Calculated properties

| Formula | Symmetry | Case | Method | Remark | Specific surface energy [J/m^2] |
|---|---|---|---|---|---|
| Ti7Rh | Immm | (100) surface, 7.7 Å film | r²SCAN+D3(BJ)+SOC | doubtful: it includes the strain energy of another functional's geometry | 2.51 |
| (010)-oriented Na2PtS2 surface | Immm, orthorhombic | 16.5 Å thin film | HISS+SOC | doubtful: it includes the strain energy of another functional's geometry | 0.52 |
| (110)-oriented Pt4Pd4Zn surface | I4/mmm, tetragonal | 11.6 Å thin film | PET-OMat-S (machine-learned potential) | - | 1.57 |
| (110)-oriented ScCuSe2 surface | C2/m, monoclinic | 11.1 Å thin film | DFT (LDA) | doubtful: it includes the strain energy of another functional's geometry | 0.77 |
| PdNi2 | P-3m1 | (10-10) surface, 6.7 Å film | hybrid DFT (HSE06) | doubtful: it includes the strain energy of another functional's geometry | 1.50 |
| Sc6Ga2N | Fm-3m | (111) surface, 20.1 Å film | PET-MAD-S 1.6 (machine-learned potential) | - | 1.38 |
| Ti2CoGa3 | P63/mmc | (10-10) surface, 8.7 Å film | r²SCAN+rVV10 | - | 1.81 |
| (001)-oriented LiCaAs surface | Pnma, orthorhombic | 3.9 Å thin film | PET-OMAD-S (machine-learned potential) | - | 0.73 |